DFT results

Q: What does r2SCAN+rVV10 give for a Mo atom (bonded to 2 O and 2 Cl, and to 2 O of the surface) of intact adsorbed MoO2Cl2 on bare β-Ga2O3(010) (coverage 0.73 per nm²) (remark: the surface is metastable, as it has a lower form; at best metastable, as a reacted form is lower)?
A: The vertical distance above the highest heavy atom of the adsorbate-free surface is 1.5 angstrom.

Q: What does r2SCAN+rVV10 on rev-vdW-DF2 geometries give for an ordered monolayer of the sulfonic acid C10H5F17O3S (R-SO3H → RSO3* + ½ H2, R = 1H,1H,2H,2H-perfluorodecyl) on (100) face of bare copper (3.16 molecules per nm², 1 per cell) (remark: not checked against measurements)?
A: The energy change per molecule on reaction of the gas with the uncoated surface (negative if energy is released) is -2.53 eV and the work function of the bare surface is 4.66 eV.

Q: What does RPBE give for C_N at the Σ5 (210)[001] symmetrical tilt grain boundary in B1 TiN (one solute atom per 0.80 nm²) (remark: not checked against measurements)?
A: The min E_seg vs. substitutional solute in bulk TiN (E_seg < 0: segregation favored) is -0.05 eV.

Task: estimate the r2SCAN+rVV10 result for a short-circuited Ru(0001)/Hf0.5Zr0.5O2(111)/Ru(0001) capacitor with a polar Pca2_1 film (6 cation planes thick, ordered alloy, hcp Ru strained to fit the film, abrupt single-domain model, polarization counted from cubic fluorite, with Ge in place of all the outermost cations at its top interface) (remark: not checked against measurements).
Answer: Δ[(φn,top + φn,bottom)/2] between polarization states (up − down) -0.21 eV, [E(P↑) − E(P↓)]/A -0.46 J m-2 and V_top for equally stable P↑ and P↓ states (first order) 0.75 V

Q: What does r2SCAN give for O-site C near the a-HfO2/a-In2O3 interface (6.4 Å into the amorphous In2O3 from interface 1) (remark: one site in one model; one charge is only metastable; the glass itself may hold the carrier; includes a wider rearrangement of the stack; a lower state of another sort isn't counted; an unsure charge correction; the same calculation in HSE06 missed its lab check)?
A: The +6/+4 CTL referenced to the VBM of amorphous In2O3 is 2.07 eV.

Task: estimate the r2SCAN result for an In atom (bonded to 6 O; 3.59 Å from the defect) at interstitial H (charge -1; as H on metal; nearest metals Ga at 1.7 Å, In at 2.0 Å, Ga at 2.6 Å, In at 3.6 Å and Ga at 3.7 Å) in a-In-Ga-O (cation ratio In:Ga = 3:1) (remark: not checked against measurements; a learned potential made the glass; usually not the lowest form at this charge; without the cell's charged background, about 0.2 eV higher per unit of positive charge; with the core hole its sign may differ).
Answer: initial-state In 1s core-level binding energy shift relative to the In average in the defect-free film -0.08 eV and defect-induced initial-state shift in the In 1s binding energy of the same atom -0.12 eV

Task: estimate the optB88-vdW//rev-vdW-DF2 result for the surface reaction SiIN(CH3)2_ads → N(CH3)2_ads + SiI_ads at the Si/Ti-terminated (0001) surface of Ti5Si3 (remark: the same calculation in rev-vdW-DF2 missed its lab check; the program warned about an electronic state).
Answer: activation energy (Ea) relative to the adsorbed reactant state 1.11 eV

Task: estimate the HSE06 on r2SCAN geometries result for an O atom (of a hydroxyl; neighbours Ga at 1.90 Å (which has 4 O), In at 2.25 Å (6 O); H at 0.979 Å; 0.98 Å from the defect) at interstitial H (charge -1; as a hydroxyl; nearest metals Ga at 2.5 Å, In at 2.6 Å, In at 2.6 Å, Ga at 2.6 Å and In at 3.1 Å) in amorphous In-Ga-Zn-O (In:Ga:Zn = 3:1:1) (remark: such values missed their lab check; a learned potential made the glass; metals trap two of the electrons, and in HSE06 such forms are almost never as stable as charge +1).
Answer: NQCC C_Q for ¹⁷O -6.03 MHz and electric field gradient asymmetry parameter 0.51

Task: estimate the r2SCAN result for diffusion of the pair of substitutional Al and a vacancy on Ta sites along the (0001) twin boundary in WC-type TaN (remark: not checked against measurements; not relaxed in its magnetic state).
Answer: E_seg relative to the same defect in bulk TaN (negative = bound) -1.31 eV

Task: estimate the RPBE//rev-vdW-DF2 result for the step Ru(acac)2(CO)2* → Ru(CH3C(O)CHC(CH2)O)(acac)(CO)2* + H* on an Ru(10-15) slab carrying 5.9 preadsorbed NH per nm² (1.69 nm² cell, acac: acetylacetonate) (remark: the search may have missed a lower arrangement of the layer; it binds differently on the clean surface).
Answer: transition-state destabilization relative to the clean surface, both energies referenced to the gas (positive = less stable) 0.79 eV

Q: What does HSE06-D3//r2SCAN+rVV10 give for Me3Si-N(CH3)2 on the bare InAs(110) surface (coverage 0.64 per nm², intact) (remark: the same calculation in r2SCAN+rVV10 missed its lab check)?
A: The E_ads (negative for stable adsorption) is -1.23 eV.

Task: estimate the r2SCAN+rVV10 result for tetragonal (P42/nmc) Hf0.5Zr0.5O2 with Sr on 6.25% of the cation sites and compensating vacancies on 3.12% of the O sites (clamped to the polar phase's (001) plane at +2% biaxial strain, in its own lowest orientation, one quasi-random Hf15Zr15Sr2O62 cell) (remark: this method missed its lab check; the tetragonal cell is distorted, and is tetragonal only on average).
Answer: mean static k value at fixed strain 30.9, out-of-plane static dielectric constant (constant strain, c axis in plane) 35.6, lowest principal static κ at fixed strain 23.6, middle principal static relative permittivity at fixed strain 31.0 and largest eigenvalue of the static dielectric tensor at fixed strain 38.1

Q: What does PBEsol on r2SCAN geometries give for an N vacancy (in the electrode's outer plane; nearest its centre are Ti at 2.2 Å, Ti at 2.3 Å and Ti at 2.3 Å) in a stack of sandwich of non-crystalline SiO2 between TiN(001) slabs (oxygen content raised by 1.7 atoms per nm²) (remark: atoms' shifts narrowly missed their lab check; one small model of the interface)?
A: The Ti 2p ΔBE due to the defect (initial state, single atom, r = 2.2 Å from the defect centre) is -0.22 eV, the mean initial-state Ti 2p core-level shift (CLS) in binding energy due to the defect for 4 atoms at 2.3 Å from its centre is -0.29 eV, the defect-induced N 1s core-level binding energy shift (initial-state approximation, single atom at 2.9 Å from the defect centre, lower-valued of 2 groups there) is -0.02 eV, the mean defect-induced chemical shift of the nitrogen 1s binding energy (initial state, 2 atoms, higher-valued of 2 environments at 2.9 Å from the defect centre) is 0.08 eV, the defect-induced initial-state N 1s binding-energy shift averaged over 4 atoms 3.0 Å from the defect center (lower-valued of 2 site types at that distance) is -0.01 eV and the defect-induced N 1s core-level binding energy shift (initial-state approximation, single atom at 3.0 Å from the defect centre, higher-valued of 2 groups there) is 0.22 eV.

Task: estimate the RPBE on rescaled r2SCAN geometries result for a freestanding [001]-oriented nanowire, 0.48 nm in diameter, of orthorhombic TiSi [Pnma, no. 62] (6 atoms per repeat, as Ti3Si3, 300 K, current along the wire) (remark: not checked against measurements; partly reconstructed from the ideal cut; functionals differ widely on its moments; very sensitive to the Fermi level; another spin state competes).
Answer: G↑/(G↑ + G↓) in the ballistic limit (↑ = majority spin) 51 %

Q: What does HSEsol give for La on Ca's site next to a vacancy of Ca in CaF2 [Fm-3m] (in its lowest form at each charge) (remark: not checked against measurements)?
A: The relaxation volume of the defect with charge -1, electron chemical potential at the VBM is 20.5 Å³, the ΔV_rel (q = -1, EF = EC) is 9.4 Å³, the lower bound over defect orientations of the formation energy change per unit tensile biaxial strain in the (001) plane, charge -1, Fermi level at VBM is -176 meV/%, the upper bound over defect orientations of the formation energy change per unit tensile biaxial strain in the (001) plane, charge -1, Fermi level at VBM is -150 meV/%, the lowest slope of formation energy vs. tensile strain among defect orientations, uniaxial stress along [110], charge -1, Fermi level at the valence band maximum is -47 meV/% and the max. dE_f/dε over orientations (uniaxial stress ∥ [110], tensile ε > 0, q = -1, EF = E_VBM) is -33 meV/%.

Q: What does r2SCAN on r2SCAN+rVV10 geometries give for one HCl molecule in amorphous-phase GeSe2 (remark: not checked against measurements; a learned potential made the glass; in some cells the gas only turns or shifts at the saddle, or the barrier is only a lower bound for its path, or a lower path may be missing, or the top is approximate, as no saddle converged, or one of the path's saddles is unconfirmed, so the barrier may be too low)?
A: The 5-cell median of the bottleneck energy on the easiest permeation path through the glass, relative to the permeant in vacuum is 0.76 eV.